Computed values

Si dangling bond (backed by two N and one O) with an added SH near the Si<sub>2</sub>N<sub>2</sub>O/Si(001) interface, depth in a-Si<sub>2</sub>N<sub>2</sub>O = 3.4 Å, relative to interface 2
functional: HISS
remark: one site in one model; the site was built around H, so may be tight; a lower structure may be missing; its depth differs with its charge; not checked against measurements
passivation reaction energy (negative if exothermic) exchanging atoms with orthorhombic S8 and H2 molecules (Fermi level at mid-gap of Si): 1.12 eV
energy of the passivation reaction consuming H<sub>2</sub>S and liberating 1/2 H<sub>2</sub>, for a Fermi level in the middle of the Si gap (negative values exothermic): 1.62 eV